bixbyite In2O3 in Ia-3, vacancy of O, charge +1, spin 1/2, about C1 symmetry, nucleus: In with 6 O at 2.12 to 2.23 Å, 6.75 Å from the atom with the most spin; DD-PBE0 on HSE06 geometries (remark: probably depends on the cell's size); quadrupole coupling eQVzz/h of ¹¹⁵In: -110 MHz; net spin on the atom (in its Voronoi cell): 0.007 electrons
InGaZnO4 in P2/m, vacancy of In, Ga and Zn ordered in rows, charge 0, spin 1/2, on the In site with 6 O at a mean 2.19 Å, about C1 symmetry, nucleus: In with 6 O at 2.08 to 2.39 Å, 3.13 Å from the atom with the most spin; PBEsol on HSE06 geometries (remark: the state is in doubt); quadrupole coupling eQVzz/h of ¹¹⁵In: 191 MHz; net spin on the atom (in its Voronoi cell): -0.001 electrons